Calculated properties

1. (101) face of α-cristobalite (SiO2) bearing 4.9 single silanols (≡Si–OH) per square nanometre, reaction O-SiH2I* + OH → O-SiHI* + H2O (hydrogen abstraction by a radical; following O-H* + SiH2I2 → O-SiH2I* + HI; the grafted Si is bonded to one O of the surface), 1.63 nm² cell: HSE06-D3(BJ)//r²SCAN+rVV10 with a CCSD(T) cluster correction (remark: not checked against measurements; a lower path may exist; depends by tenths of an eV on whether the radical is hydrogen-bonded; depends on whether the radical takes a hydrogen bond; the saddle may be that of another motion) barrier height ΔE‡ referenced to the adsorbed reactant state 0.18 eV, relative energy of the TS (separated reactants = 0) -0.15 eV, reverse activation energy relative to the adsorbed products 1.59 eV, largest energy rise from any state to any later state along the reaction coordinate, including product desorption 0.50 eV